Formula	Symmetry	Case	Theory	Remark	Result	expt.
Zr3Co8In	P3m1	spins ferromagnetic	r²SCAN	-	near-Fermi-level density of states (DOS, window half-width ≈ 0.4 eV) 0.977 states/eV per atom; degree of spin polarisation around EF -43.70 %; largest local magnetic moment (spin contribution) 1.734 μ_B	-
MoAl5	P321	-	PBEsol	-	near-Fermi-level density of states (DOS, window half-width ≈ 0.4 eV) 0.235 states/eV per atom	-
SrAg2CuF8	I-4	-	PBEsol	-	near-Fermi-level density of states (DOS, window half-width ≈ 0.4 eV) 0.332 states/eV per atom; degree of spin polarisation around EF 27.28 %; largest local magnetic moment (spin contribution) 0.512 μ_B	-
MnRuSi	Cm	on the lattice of MnFeSi	r²SCAN	-	near-Fermi-level density of states (DOS, window half-width ≈ 0.4 eV) 0.266 states/eV per atom; largest local magnetic moment (spin contribution) 2.395 μ_B	-
HfPdAu6	C2/m	C2/m order with 83% unlike pairs	PBEsol	-	near-Fermi-level density of states (DOS, window half-width ≈ 0.4 eV) 0.450 states/eV per atom; E_rel (reference: C2/m ordering, 50% unlike pairs) 24.60 meV per atom	-
Mn3GaVSe8	R3m	-1% biaxial strain in the (0001) plane	PBEsol	doubtful	near-Fermi-level density of states (DOS, window half-width ≈ 0.4 eV) 0.453 states/eV per atom; degree of spin polarisation around EF -35.30 %; largest local magnetic moment (spin contribution) 2.017 μ_B; E_strained − E_unstrained 1.763 meV per atom; average in-plane stress (σxx + σyy)/2 (tensile > 0) -1.543 GPa	-
GeSi9C2	P3m1	-	r²SCAN+rVV10	-	near-Fermi-level density of states (DOS, window half-width ≈ 0.4 eV) 0.109 states/eV per atom	-
NbInF3	Pm-3m	on the lattice of VInF3	TASK	doubtful: a missing or small moment may come from starting with too little spin, or none	near-Fermi-level density of states (DOS, window half-width ≈ 0.4 eV) 1.006 states/eV per atom	-
CrPd2O6	C2/m	spins alternating (110) planes	rev-vdW-DF2	-	near-Fermi-level density of states (DOS, window half-width ≈ 0.4 eV) 0.430 states/eV per atom; largest local magnetic moment (spin contribution) 1.848 μ_B; ΔE vs. ferromagnetic start 116.4 meV per Cr atom	-
YPtSiGe	Cm	-	SCAN+rVV10	-	near-Fermi-level density of states (DOS, window half-width ≈ 0.4 eV) 0.294 states/eV per atom	-
Nb3Co8Ag	P3m1	at 12 GPa	BEEF-vdW	-	near-Fermi-level density of states (DOS, window half-width ≈ 0.4 eV) 1.210 states/eV per atom; degree of spin polarisation around EF -8.64 %; largest local magnetic moment (spin contribution) 0.638 μ_B	-
Ta6HgAu	P4/mmm	-	GAM	-	near-Fermi-level density of states (DOS, window half-width ≈ 0.4 eV) 0.798 states/eV per atom	-
AgAuIn4	Ama2	-	HISS	doubtful	near-Fermi-level density of states (DOS, window half-width ≈ 0.4 eV) 0.283 states/eV per atom	-
IrP	Pnma	-	SG4	-	near-Fermi-level density of states (DOS, window half-width ≈ 0.4 eV) 0.380 states/eV per atom	-
Nb2Ti3S2Se8	P3m1	on the lattice of Nb2Sn3S2Se8	rev-vdW-DF2	-	near-Fermi-level density of states (DOS, window half-width ≈ 0.4 eV) 0.597 states/eV per atom	-
MnPd11	Immm	+0.8% biaxial strain in the (001) plane	PBEsol	not the ground state	near-Fermi-level density of states (DOS, window half-width ≈ 0.4 eV) 1.460 states/eV per atom; degree of spin polarisation around EF 8.33 %; largest local magnetic moment (spin contribution) 3.895 μ_B; E_strained − E_unstrained 0.877 meV per atom; average in-plane stress (σxx + σyy)/2 (tensile > 0) 1.231 GPa	-
ZrTaMo2S8	Pmm2	+2% biaxial strain in the (010) plane	MS-PBEl	-	near-Fermi-level density of states (DOS, window half-width ≈ 0.4 eV) 0.503 states/eV per atom	-
YB6	Pm-3m	-	HSE06	-	near-Fermi-level density of states (DOS, window half-width ≈ 0.4 eV) 0.109 states/eV per atom; G_VRH 89.42 GPa; VRH Young's modulus 230.3 GPa; C11 482.9 GPa; C12 29.76 GPa; C13 29.01 GPa	Young's modulus 383 GPa
PdGe2	Cmce	-	vdW-DF2	-	near-Fermi-level density of states (DOS, window half-width ≈ 0.4 eV) 0.351 states/eV per atom	-
Cu5Al6	Immm	-	r²SCAN	-	near-Fermi-level density of states (DOS, window half-width ≈ 0.4 eV) 0.241 states/eV per atom	-
Cr4Al11	P-1	+1.2% uniaxial strain along [100]	PBEsol	-	near-Fermi-level density of states (DOS, window half-width ≈ 0.4 eV) 0.564 states/eV per atom; degree of spin polarisation around EF -19.46 %; largest local magnetic moment (spin contribution) 1.529 μ_B; E_strained − E_unstrained 1.057 meV per atom; σ_uniaxial (tensile > 0) 2.119 GPa	-
Y5ScRh3Pd3	Imm2	-	r²SCAN	-	near-Fermi-level density of states (DOS, window half-width ≈ 0.4 eV) 0.518 states/eV per atom	-
CoC4N2H4I2	Cmmm	-	rev-vdW-DF2	-	near-Fermi-level density of states (DOS, window half-width ≈ 0.4 eV) 0.164 states/eV per atom; degree of spin polarisation around EF 64.80 %; largest local magnetic moment (spin contribution) 0.851 μ_B	-
NbW5Mo2	P4_2/mmc	-	MS-B86bl	-	near-Fermi-level density of states (DOS, window half-width ≈ 0.4 eV) 0.456 states/eV per atom	-